Computed values

When the point defect V_{Cl} in magnesium chloride diammoniate (Mg(NH3)2Cl2) (C2/m, monoclinic) is calculated with DD-RSH-CAM (remark: The perfect crystal gains by a distortion that a defect or a carrier set off in another calculation, so it is probably unstable at 0 K, and these numbers are for the undistorted form), the charge-state transition level (+/0) referenced to the VBM is 6.40 eV, the donor ionization energy (+/0) is 2.27 eV, the acceptor ionization energy (0/−) is 7.07 eV and the charge-state transition level (0/−) under the CBM is 1.60 eV. When orthorhombic lanthanum lutetium oxide(001) surface (2 O termination above O, from the bulk band edges) is calculated with HSE06, the valence band maximum below the vacuum level is 5.9 eV. We ran r2SCAN on LaMgZn2(111) surface (Fm-3m, cubic) (half a plane of Mg termination above Zn) and found that its directionally averaged tensile surface stress is 0.5 N/m. We ran r2SCAN with HSE06 band edges on Sn on Bi's site in Bi2O2(SeO4) (Ccce) (in equilibrium with the phases into which the crystal would decompose) (remark: further charges may be stable) and found that its formation energy with the Fermi level at midgap is 2.35 eV. When CaWF5(10-2) surface (C2/c, monoclinic) (F termination above CaWF3, from the bulk band edges) is calculated with r2SCAN+U, the electron affinity is 1.6 eV. We ran r2SCAN on the point defect V_{Ge}^{0} in GeNb3O6 (P63/mcm, hexagonal) (Ge-rich) (remark: Another defect let the crystal relax to a form that is 14 meV per atom lower, so the crystal is unstable at 0 K, and these numbers are for the undistorted form) and found that its unrelaxed E_form is 1.01 eV and its change in net magnetisation is 0.0 μB. When Sn on In's site next to a vacancy of In in zinc-blende InP (F-43m) is calculated with HSE06 (remark: Sn_In–v_In can rearrange into a lower defect), the total magnetic moment in charge state -1 is 1 μB and the total magnetic moment in charge state -2 is 0 μB. When the point defect V_{Zn} in Zn3Mo2O9 (P21/m, monoclinic) (Wyckoff position 2e (0.1, 0.25, 0.76), at the chemical potential limit most favorable to the defect) is calculated with r2SCAN with HSE06 band edges, the formation energy with the Fermi level at midgap is 2.04 eV. When interstitial F next to interstitial F in CaF2 (Fm-3m) is calculated with HSE06, the charge-state transition level (+/0) referenced to the VBM is 1.02 eV, the donor ionization energy (+/0) is 8.43 eV, the acceptor ionization energy (0/−) is 2.01 eV, the charge-state transition level (0/−) under the CBM is 7.44 eV, the charge-state transition level (−/2−) referenced to the VBM is 2.29 eV and the charge-state transition level (−/2−) under the CBM is 7.16 eV. We ran r2SCAN on BaNbS3(11-20) surface (P63/mmc, hexagonal) (half a plane of S termination above BaNbS) and found that its Δz of surface S (positive away from the slab center) is -0.06 Å. When a nearest-neighbor Ge_{Zr}–Mg_{Zr} pair in monoclinic zirconium dioxide (P21/c, monoclinic) is calculated with PBE0 (remark: the host may rearrange around Ge_Zr–Mg_Zr(0)), the charge-state transition level (0/2−) referenced to the VBM is 1.98 eV. When stannite Cu2HgGeTe4 is calculated with r2SCAN+rVV10, the Fermi-level density of states g(EF) in the presence of SOC is 0.03 per eV per atom. When S_{i} migration in α-quartz silicon dioxide (-2 charge state) is calculated with RPA+ on HSE06's orbitals (remark: this method missed its lab check), the [0 0 1] migration barrier is 0.49 eV. When the point defect O_{i} in RbGaCr2O8 (C2/m, monoclinic) is calculated with r2SCAN with HSE06 band edges (remark: further charges may be stable), the charge-state transition level (+/0) referenced to the VBM is 1.71 eV, the donor ionization energy (+/0) is 2.05 eV, the acceptor ionization energy (0/−) is 3.38 eV and the charge-state transition level (0/−) under the CBM is 0.39 eV. When HoOs2Si2(001) surface (I4/mmm, tetragonal) (half a plane of Ho termination above Si) is calculated with r2SCAN, the workfunction is 2.6 eV. When the point defect V_{Al}^{0} in Nd2Co3Al9 (Cmcm, orthorhombic) (16h site at (0.17, 0.17, 0.57), Al-rich conditions) is calculated with r2SCAN, the ΔEf is 2.6 eV. When the point defect N_{Te} in ordered Cd0.5Zn0.5Te (P3m1, trigonal) (1b site (1/3, 2/3, 0.85)) is calculated with r2SCAN+rVV10 with HSE06 band edges, the acceptor ionization energy (0/−) is 0.08 eV and the charge-state transition level (0/−) under the CBM is 1.61 eV. When the point defect Cl_{O} in La2O2(O2) (C2/m, monoclinic) (Wyckoff 4i, x = 0.43, y = 0, z = 0.57, at equilibrium with the decomposition phases) is calculated with r2SCAN with HSE06 band edges, the formation energy with the Fermi level at midgap is 1.26 eV. When Mg4P6ON12(110) surface (I-43m, cubic) (half a plane of P termination above 2 N) is calculated with r2SCAN, the surface energy per unit area is 2.9 J/m^2. We ran r2SCAN on Eu2BiS4(101) surface (Pnma, orthorhombic) (Bi termination above S and Eu) and found that its directionally averaged tensile surface stress is 0.6 N/m. When ordered Ta0.25Nb0.75Ru(104) surface (P4/mmm, tetragonal) (2 Ru termination above TaNb3) is calculated with r2SCAN, the Δz of surface Ru (positive away from the slab center) is -0.41 Å. We ran r2SCAN on Ti migration by the vacancy mechanism in Sc2O3 (Ia-3) (bixbyite, on Sc's site, paired with a vacancy of Sc, charge -2) and found that its Em (3D) is 2.87 eV and its highest saddle-point energy for solute jumps is 2.87 eV. We ran r2SCAN on BaPtZnSn2(001) surface (P4/nmm, tetragonal) (Pt termination above 2 Sn and, on the other side, Ba termination above Sn) and found that its mean specific surface energy is 1.00 J/m^2 and its average of the principal surface stresses (mean of both faces, tension positive) is 0.1 N/m. We ran r2SCAN with HSE06 band edges on the point defect V_{Cl} in La(CN2)Cl (P21/m, monoclinic) and found that its ZPL energy for hole capture by the 0 charge state is 3.67 eV, its dFC (hole capture, initial charge state 0) is 0.69 eV, its ⟨ħω⟩ (h⁺ capture, initial q = 0) is 39 meV, its lower-bound Huang-Rhys factor for capture of a hole by the defect with charge 0 is 17.8, its classical barrier for nonradiative hole capture in charge state 0 is 3.20 eV and its peak emission energy Eem for hole capture at charge 0 (if radiative) is 2.98 eV. When LaRu2RhB2(110) surface (Cmmm, orthorhombic) (half a plane of LaRu termination above B) is calculated with r2SCAN, the directionally averaged tensile surface stress is 2.0 N/m. We ran r2SCAN with HSE06 band edges on C on O's site in La2Si2O7 (P1) (site 1a at 0.56 0.63 0.11) and found that its charge-state transition level (4+/2+) referenced to the VBM is 1.24 eV, its charge-state transition level (4+/2+) under the CBM is 4.92 eV, its charge-state transition level (2+/+) referenced to the VBM is 2.65 eV, its charge-state transition level (2+/+) under the CBM is 3.51 eV, its charge-state transition level (−/2−) referenced to the VBM is 3.85 eV and its charge-state transition level (−/2−) under the CBM is 2.31 eV. When a disordered solid solution of Cu0.267Ag0.733GaO2 (R-3m, rhombohedral) is calculated with HSE06, the theoretical bandgap is 2.0 eV. When Ba2InSn(10-1) surface (P21/m, monoclinic) (2 Ba termination above InSn, from the bulk band edges) is calculated with r2SCAN, the valence band maximum below the vacuum level is 2.3 eV. When the point defect P_{Se} in CuAuSe4 (P21/m, monoclinic) (atomic position 2e: 0.57, 0.25, 0.63) is calculated with r2SCAN with HSE06 band edges, the charge-state transition level (+/0) referenced to the VBM is 0.10 eV, the donor ionization energy (+/0) is 0.38 eV, the acceptor ionization energy (0/−) is 0.14 eV and the charge-state transition level (0/−) under the CBM is 0.35 eV. We ran r2SCAN with HSE06 band edges on the point defect C_{O} in Y3ONS2 (C2/m, monoclinic) (at the defect's most favorable μ limit) (remark: further charges may be stable) and found that its formation energy with the Fermi level at midgap is 2.17 eV. We ran r2SCAN with HSE06 band edges on O vacancy in Lu2Ti4O11 (C2/c) (site 8f at 0.13 0.2 0.95) (remark: further charges may be stable) and found that its 300 K emission peak width (FWHM) for capture of a VBM hole by the +1 charge state is 0.69 eV. When the point defect Hg_{i} in HgRh2Se4 (Fd-3m, cubic) is calculated with r2SCAN with HSE06 band edges, the no. of unpaired e⁻ (charge +2) is 0.00, the no. of unpaired e⁻ (charge +1) is 1 and the no. of unpaired e⁻ (charge 0) is 0.00.